First-principles data

[vdW-DF] TiNb2N3 (Cmcm), Hf substituting for Nb (site 1 of 2), 12.5% Hf: density of states within about 0.4 eV of the Fermi level = 0.400 states/eV per atom